compound  symmetry  case  theory  remark  ΔEf [eV per atom]
PdGaO2  R-3m  -  LDA  doubtful: it includes the strain energy of another functional's geometry  -1.55
monoclinic Ca2AuAsO6  C2/m, no. 12  -  GGA-PBEsol  -  -1.78
monoclinic Lu2Ge2O7 (lutetium pyrogermanate)  C2/m, no. 12  -  GGA-PBEsol  -  -2.67
orthorhombic La2Ir5Ni5  Pmmm, no. 47  -  AM05  -  -0.37
rhombohedral Zr2C (dizirconium carbide)  R-3m, no. 166  -  LDA  doubtful: it includes the strain energy of another functional's geometry  -0.66
monoclinic Al3In2GaSe6  Cm, no. 8  -  rev-vdW-DF2  -  -0.63
tetragonal Ti2TaMo3  P4mm, no. 99  -  PET-OMAD-S (machine-learned potential)  -  -0.12
monoclinic TaHf2S4Se2  Cm, no. 8  -  rVV10  -  -1.21
cubic BaPdIn  P213, no. 198  -  PET-OMat-S (machine-learned potential)  -  -0.58
monoclinic Sr2Nb2O7 (strontium pyroniobate)  C2/m, no. 12  -  r2SCAN+D3(BJ)  -  -3.13
tetragonal Pb10Mg2Te3Se6S3  I4/mmm, no. 139  -  PET-OMat-S (machine-learned potential)  -  -0.57
hexagonal Ti3Ni3Ge2Si  P-62m, no. 189  -  BEEF-vdW  doubtful: it includes the strain energy of another functional's geometry  -0.67
tetragonal Co2Zn2Ga  P4/mbm, no. 127  -  r²SCAN  -  0.04
Mn3Fe  P63/mmc  -  MACE-MPA-0 (machine-learned potential)  -  -0.04
monoclinic CsKSr2STe2  Cm, no. 8  -  r²SCAN  -  -1.64
rhombohedral NaYSSe  R3m, no. 160  -  r²SCAN  -  -2.08
Hg4SSe3  Amm2  -  LAK  doubtful: it includes the strain energy of another functional's geometry  -0.05
cubic PdSnS  P213, no. 198  -  PET-OMAD-S (machine-learned potential)  -  -0.57
orthorhombic Y4Al3Zn3  Amm2, no. 38  -  r²SCAN  -  -0.48
tetragonal Nb3Se2  I4/mmm, no. 139  -  optB88-vdW  -  -0.61
hexagonal LaIrGe  P63/mmc, no. 194  -  PET-OMAD-S (machine-learned potential)  -  -0.82
monoclinic TiNb5Ni9  Cm, no. 8  -  HSE06  -  -0.08
rhombohedral Nb6Cu7  R-3m, no. 166  -  PET-MAD-S 1.6 (machine-learned potential)  -  0.02
monoclinic La8Al2Sb2SeS3  C2/m, no. 12  -  vdW-DF2  doubtful: it includes the strain energy of another functional's geometry  -1.45
rhombohedral Al2B4N5P  R3, no. 146  2D sheet, 1-layer slab  rev-vdW-DF2  -  -0.76
orthorhombic Nb5Ge  Cmmm, no. 65  -  SevenNet-l3i5 (machine-learned potential)  doubtful: it relaxed to a cell whose proportions differ from the given one's by over 8%  -0.10
Be2Ge2PSb3  C2  -  r²SCAN  -  -0.05
Pd2Se3  Pbcn  -  r2SCAN+SOC  doubtful: it includes the strain energy of another functional's geometry  -0.29
Ca4Cu2S5O  C2/m  -  r²SCAN  -  -1.71
monoclinic Sc3AsTe  P21/m, no. 11  -  TM  doubtful: it includes the strain energy of another functional's geometry  -1.09
monoclinic Ru2Rh3Pt4  C2/m, no. 12  -  BEEF-vdW  doubtful: it includes the strain energy of another functional's geometry  0.00
Mg3Ag4Al  I4/mmm  -  PET-OMAD-S (machine-learned potential)  -  -0.23